DFT results

r2SCAN+rVV10 gives SrRu2O6 (space group P-31m) a cell volume per atom of 13.4 Å³/atom.

r²SCAN predicts that Ta2TiCo9 (space group P-3m1) ((0001) in-plane biaxial strain of +3%) (remark: without LO-TO splitting) has an ω_max(Γ) of 286 cm⁻¹.

PBEsol gives YTlSSe (space group P-6m2) a minimum optical phonon frequency ω_min at the Γ point (imaginary modes negative) of 35.36 cm⁻¹, an average ε∞ of 8.186, a static refractive index n(0) averaged over directions of 2.861 and a Δn (ne − no) of 0.142.

PBEsol gives Hg4SSe2Te (space group Cmmm) a formation energy from the elements of -0.08 eV per atom.

vdW-DF-cx predicts that HfZrC2 (space group P4/mmm) has a N(E) within ~0.4 eV of EF of 0.150 states/eV per atom.

r²SCAN predicts that LaYTl2S4 (space group P2/m) (+2.4% (001) biaxial strain, out-of-plane dimension fixed) has a ⟨dNN⟩ of 2.949 Å, a min. S–1NN distance of 2.795 Å and a maximum first-shell bond length around sulfur of 3.389 Å.

r²SCAN predicts that KInRuH6 (space group P312) has an elastic stiffness coefficient c33 of 49.05 GPa, an elastic stiffness coefficient c44 of 5.50 GPa and a Poisson's ratio νH in the Hill approximation of 0.335.

HSE06 predicts that Cu2NiI4 (space group I-42m) has a net magnetic moment μ of 0.00 μB per atom.

rVV10 gives PtO2F2 (space group P-1) a reciprocal of the direction-averaged inverse hole effective mass of 3.158 mₑ, a modulus of rigidity (Hill average) of 16.89 GPa, a Hill Young's modulus EH of 43.79 GPa and a Poisson's ratio νH in the Hill approximation of 0.296.

SevenNet-0 (machine-learned potential) predicts that paramontroseite vanadium(IV) oxide ((010) in-plane biaxial strain of +1.2%) (remark: without LO-TO splitting) has an ω_max(Γ) of 681 cm⁻¹. In experiments on unstrained VO2 (low-temperature phase, P21/c), the highest zone-centre phonon is 710 cm⁻¹ (infrared-active, E perpendicular to a_m, infrared spectroscopy).

PBEsol gives Cu2Ga2Se3Te (space group C2) (sheared by +2.4% between the [100] and [010] axes) (remark: without LO-TO splitting) an ω_max(Γ) of 239 cm⁻¹.

r²SCAN predicts that Cu3Ti-type Cu3Sn ((010) in-plane biaxial strain of -3.6%) has a maximum first-shell bond length around tin of 2.879 Å and an out-of-plane strain normal to (010) of 4.933 %.

LDA gives CsGaSbH (space group P3m1) (remark: doubtful: the k-mesh, or the interpolation on it, may be too coarse) a static k value of 13.7.

MACE-MPA-0 (machine-learned potential) gives PdNi2Zn (space group P4/mmm) a K0 of 150 GPa.

HSE06 predicts that LaMnAsO6 (space group P312) (using the LaMnSbO6 cell parameters) has a maximum local spin moment of 2.844 μB.

r²SCAN predicts that Cs2ScAlTe4 (space group C2) has a calculated bandgap of 2.29 eV.